{"formula": "Bi3O2Te3", "sg": "I4/mmm", "xc": "r2SCAN+rVV10", "formation enthalpy [eV/atom]": -0.62}
{"formula": "As2TeSe2", "sg": "C2/m", "xc": "r2SCAN meta-GGA", "formation enthalpy [eV/atom]": -0.08}
{"formula": "Tm11Rh4In9", "sg": "Cmmm", "xc": "r2SCAN meta-GGA", "formation enthalpy [eV/atom]": -0.79}
{"formula": "V-phase Nb4Ni4Si7", "xc": "r2SCAN meta-GGA", "formation enthalpy [eV/atom]": -0.65}
{"formula": "AuZn3", "sg": "P63/mmc", "xc": "r2SCAN meta-GGA", "formation enthalpy [eV/atom]": -0.16, "observed": "AuZn3 (Pm-3n): formation enthalpy = -93.8 kJ/mol (298 K)"}
{"formula": "Zr3MoN6", "sg": "Cmc21", "xc": "r2SCAN meta-GGA", "formation enthalpy [eV/atom]": -1.38}
{"formula": "Pt4Te3Br4", "sg": "P-1", "xc": "HSE06+D3", "formation enthalpy [eV/atom]": -0.32}
{"formula": "WAl15Bi8As8", "sg": "C2", "xc": "r2SCAN+rVV10", "formation enthalpy [eV/atom]": -0.13}